| formula | symmetry | method | remark | result |
|---|---|---|---|---|
| rhombohedral Ir3Al3Ti2 | #166 | hybrid DFT (HSE06) | without LO-TO splitting | highest optical phonon frequency at Γ 385 cm⁻¹ |
| PbHg2S2Se | Cmc21 | DFT-PBEsol | - | atomic volume 28.9 Å^3/atom |
| tetragonal CuV | #123 | MN12-SX | - | calculated bandgap 0.00 eV |
| cubic potassium hexaboride | #221 | DFT (r2SCAN) | - | νH 0.179; isotropic aggregate VP 11.24 km/s; transverse elastic wave velocity in the polycrystal 7.030 km/s; θD^el 1047 K |
| trigonal In2Mg2O3Te2 | #164 | rev-vdW-DF2 | - | formation energy from the elements -1.40 eV/atom |
| trigonal Ag4CuCo3 | #156 | optB86b-vdW | - | density of states within about 0.2 eV of the Fermi energy 0.667 states/eV per atom; spin polarisation in the vicinity of the Fermi level -53.08 %; largest single-site spin moment (m_max) 1.687 Bohr magnetons |
| rhombohedral Ga4InAs3P2 | #160 | DFT-PBEsol | - | atomic volume 22.7 Å^3/atom |
| cubic Fe15Pt | #221 | TM | - | density of states within about 0.4 eV of the Fermi energy 0.818 states/eV per atom; spin polarisation in the vicinity of the Fermi level 17.72 %; largest single-site spin moment (m_max) 2.437 Bohr magnetons |